Simulation summary

- a-SiCN:H (39 at.% H, Si36N22C28H54), reaction Si-CH3 + HBr → Si-Br + CH4 of one molecule with one Si-CH3 bond, mean from a sample of 3 typical bonds: r²SCAN+rVV10 (remark: barely checked against measurements; the glass is a bond-switching model; probably about 0.2 eV too low, to judge by coupled cluster on molecules; at some sites a higher saddle may lie on the way) barrier height ΔE‡ relative to the infinitely separated molecule and glass 0.98 eV, E_act with respect to the molecule's most favorable state next to the bond 1.18 eV
- polar orthorhombic (Pca21) ZrO2 with Y on 6.25% of the cation sites, Ge on 3.12% of the cation sites and compensating vacancies on 1.56% of the O sites, stress-free, one quasi-random Zr29Y2GeO63 cell, single domain, axis 1 the long one and 3 along the polarization as counted from fluorite: DFT (PBEsol) (remark: not checked against measurements) second-order elastic constant C44 64 GPa, second-order elastic constant C55 60 GPa, second-order elastic constant C66 99 GPa
- α-cristobalite SiO2(101) surface with 4.9 single silanol groups per nm², O atom (in C6H20HfLaN3O2; bonded to Hf and La) of the adsorbed product of the step La-O-H* + Hf(NMe2)4 → La-O-Hf(NMe2)3* + HNMe2 (earlier: LaCp3 binds at O-H and loses Cp as CpH, then H2O replaces the grafted group's Cp with OH, releasing CpH (twice)), coverage 0.61 × 10¹⁴ cm⁻²: HSE06 ΔSCF on r²SCAN+rVV10 geometries (remark: not checked against measurements; the product may have lower forms) O 1s BE shift from O with 2 bonded H neighbors in H2O vapor -5.10 eV
- the gas-phase dissociation SbH2(NEtMe) → SbH(NEtMe) + H: r²SCAN-D4//ωB97X-D3(BJ) (remark: not checked against measurements) bond strength (BDE, 0 K) 2.53 eV
- Zn atom inserted into amorphous MgAl2O4, q = +1, midgap Fermi level, mean over the most stable site in each supercell: HSE06 on r²SCAN geometries (remark: not checked against measurements; a learned potential made the glass) dissolution energy with respect to a free Zn atom 0.23 eV
- monoclinic HfO2, Co in an interstitial position (Co_{i}), M_tot = 0 μ_B at q = -1, M_tot = 1 μ_B at q = -2: HSE06 hybrid DFT (remark: one charge is never the lowest (negative U)) ε(−1/−2) − Ev 5.62 eV, Ec − ε(−1/−2) 0.10 eV
- perovskite CaTiO3 with 2 Sc for Ti and 1 O vacancy in 8 formula units, lowest arrangement found, stress-free, space group P1, pseudocubic axes a ≤ b ≤ c: DFT-LDA (remark: not checked against measurements; the cell is polar, so this may be a frozen ferroelectric's response; includes local shifts around the defects) polarization estimated from nominal ionic charges 12.6 μC/cm²
- pristine (010) facet of β-phase Ga2O3, C atom (in C5HF6O2; bonded to 3 F and C; C-F 1.33 to 1.35 Å, C-C 1.56 Å) of reacted hexafluoroacetylacetone (enol) (split into C5HF6O2 (on Ga and O) and H (on O)), coverage 0.73 × 10¹⁴ cm⁻²: r²SCAN on r²SCAN+rVV10 geometries (remark: the surface is metastable, as it has a lower form; other products may be lower) C Bader charge (ground state) 1.85 e, Bader charge on core-ionised C, counting the hole's positive charge 0.93 e, change in adsorbate Bader electron population from the ground state to the core-hole state (overestimates electron transfer) 0.25
- Si in Fd-3m, cubic, slip by 1/6[11-2] on the (111) plane, glide set: LDA on r²SCAN geometries (remark: not checked against measurements) unstable stacking fault energy γ_usf with relaxation only normal to the slip plane 1776 mJ/m², generalized stacking fault energy (GSFE) at the end of the slip path, relaxed only normal to the fault plane 36.2 mJ/m²
- ZrO2 in P42/nmc, Mo on Zr's site: HSE06 hybrid DFT free-to-bound emission linewidth at 300 K (electron capture in charge state +2) 0.75 eV
- Ca and Sn co-doped wurtzite AlN (12.5% and 12.5% of cation sites, respectively), zero stress, one Al36Ca6Sn6N48 special quasirandom structure (SQS): r2SCAN meta-GGA ε11^S (static, ⊥ c) 9.11, static relative permittivity εr along c at constant strain 10.59
- SiH2I2 adsorbed on the Si-terminated (112) surface of tetragonal WSi2: r²SCAN+rVV10//rev-vdW-DF2 (remark: the same calculation in rev-vdW-DF2 missed its lab check on binding energies) harmonic Gibbs free energy of adsorption at 10 Pa and 200 °C 0.63 eV, harmonic Gibbs free energy of adsorption at 10 Pa and 300 °C 0.88 eV, harmonic Gibbs free energy of adsorption at 10 Pa and 400 °C 1.14 eV
- antipolar orthorhombic Pbca ZrO2 with cation fractions of 6.25% gadolinium and 6.25% niobium, zero stress, one Zr28Gd2Nb2O64 special quasirandom structure (SQS): DFT-LDA (remark: not checked against measurements) total energy difference with respect to the polar Pca2_1 polymorph -12.8 meV per formula unit
- amorphous indium-zinc oxide (1:3 In:Zn), In atom (with a share of the trapped electrons; neighbours O at 2.11, 2.12, 2.16, 2.36 and 2.44 Å; nearest metal In at 2.79 Å; 4.25 Å from the defect) at interstitial H (charge -1; as a hydroxyl; nearest metals Zn at 2.4 Å, Zn at 2.5 Å, Zn at 2.6 Å, Zn at 2.6 Å and Zn at 2.7 Å): HSE06 ΔSCF on r²SCAN geometries (remark: not checked against measurements; a learned potential made the glass; it may ionize in a larger cell; metals trap two of the electrons, and in HSE06 such forms are almost never as stable as charge +1; without the cell's charged background, about 0.2 eV higher per unit of positive charge) In 3d core-level shift (CLS) from the mean In binding energy in the pristine film -0.57 eV
- amorphous InGaZnO4 cooled from the melt at 270 K/ps, Ga atom (bonded to 4 O; 3.44 Å from the defect) at an O vacancy holding one H (charge -1; as H on metal; the missing O was bonded to 2 In and 2 Zn; nearest metals Zn at 1.9 Å, In at 2.0 Å, In at 2.5 Å, Zn at 2.8 Å and In at 3.5 Å): r2SCAN meta-GGA (remark: not checked against measurements; a learned potential made the glass; metals trap two of the electrons, and in HSE06 such forms are almost never as stable as charge +1; includes a lasting rearrangement of the glass; without the cell's charged background, about 0.2 eV higher per unit of positive charge; with the core hole its sign may differ) initial-state ΔBE(Ga 1s) vs. the Ga mean in the defect-free film -0.58 eV, initial-state Ga 1s core-level shift (CLS) from the same atom's binding energy in the pristine structure -0.10 eV
- AlMeCl2 adsorbed on bare Rh(111), adsorbed as the whole molecule, 1.01 per square nanometre: rev-vdW-DF2 (remark: the same calculation in r2SCAN+rVV10 missed its lab check; counts from the monomer, though the vapour can be largely dimers) electronic adsorption energy ΔE_ads, exothermic negative -2.02 eV